Simulation summary

According to LDA, a dilute F solute in HfNb3C4 (Pm-3m) has a heat of solution of F on C's site of -3.18 eV, a heat of solution of F on C's site at saturation of 1.32 eV and a change of volume by one atom of F on C's site of 5.2 Å³.